| formula | symmetry | system | method | remark | result |
|---|---|---|---|---|---|
| rutile (TiO2) | - | F substitutional on O (F_O), spin-1/2 center with charge 0, near-Cs symmetry | DD-PBE0 on HSE06 geometries | - | net spin on all the F atoms 0.01 electrons; net spin on all the O atoms 0.03 electrons; net spin on all the Ti atoms 0.95 electrons |
| ZnGaInO4 | P2/m | Li substitutional on Zn neighboring a F substitutional on O (Li_Zn–F_O), Ga and Zn ordered in rows, charge +2, spin 1, on the O site with 3 In and 1 Zn at a mean 2.12 Å, about C1 symmetry | r2SCAN on HSE06 geometries | - | net spin on all the F atoms 0.01 electrons; net spin on all the Ga atoms -0.04 electrons; net spin on all the In atoms -0.01 electrons; net spin on all the Li atoms -0.01 electrons; net spin on all the O atoms 1.98 electrons; net spin on all the Zn atoms 0.06 electrons |
| Si2N2O | Cmc21 | F on O's site next to a vacancy of Si, charge -2, spin 1/2, about C1 symmetry | r2SCAN on HSE06 geometries | - | net spin on all the F atoms 0.00 electrons; net spin on all the N atoms 0.97 electrons; net spin on all the O atoms 0.00 electrons; net spin on all the Si atoms 0.02 electrons |
| zinc blende SiGe | - | F interstitial defect neighboring a Ge vacancy (F_i–V_Ge), ordered alloy, q = -2, S = 1/2, near-Cs symmetry | r2SCAN on HSE06 geometries | - | net spin on all the F atoms 0.02 electrons; net spin on all the Ge atoms 0.61 electrons; net spin on all the Si atoms 0.37 electrons |
| bixbyite In2O3 | Ia-3 | In vacancy neighboring a F substitutional on O (V_In–F_O), net charge -1, electron spin 1/2, host In site with 6 bonds to O averaging 2.19 Å, symmetry close to C1 | PBEsol on HSE06 geometries | this charge is never the stable one | net spin on all the F atoms 0.00 electrons; net spin on all the In atoms -0.02 electrons; net spin on all the O atoms 1.02 electrons |
| α-quartz SiO2 | P3221 | F on O's site next to a vacancy of O, charge 0, spin 1/2, about C1 symmetry | HSE | - | net spin on all the F atoms 0.01 electrons; net spin on all the O atoms 0.27 electrons; net spin on all the Si atoms 0.72 electrons |
| GaN | - | Ga vacancy neighboring a F substitutional on N (V_Ga–F_N), net charge +1, S = 1 spin state, roughly Cs-symmetric | DD-PBE0 on HSE06 geometries | the ground state is unsure | net spin on all the F atoms 0.00 electrons; net spin on all the Ga atoms -0.02 electrons; net spin on all the N atoms 2.02 electrons |
| monoclinic HfO2 | P21/c | N on O's site next to interstitial F, charge -1, spin 1/2, on the O site with 3 Hf at a mean 2.08 Å, about C1 symmetry | r2SCAN on HSE06 geometries | this charge is never the stable one | net spin on all the F atoms 0.09 electrons; net spin on all the Hf atoms 0.00 electrons; net spin on all the N atoms 0.78 electrons; net spin on all the O atoms 0.13 electrons |
| alpha-quartz GeO2 | P3121 | F on O's site, charge 0, spin 1/2, about C1 symmetry | PBEsol on HSE06 geometries | this charge is never the stable one | net spin on all the F atoms 0.10 electrons; net spin on all the Ge atoms 0.46 electrons; net spin on all the O atoms 0.44 electrons |
| m-ZrO2 | - | F substitutional on O (F_O), net charge 0, electron spin 1/2, host O site with 3 bonds to Zr averaging 2.09 Å, symmetry close to C1 | HSE | - | net spin on all the F atoms 0.01 electrons; net spin on all the O atoms 0.29 electrons; net spin on all the Zr atoms 0.70 electrons |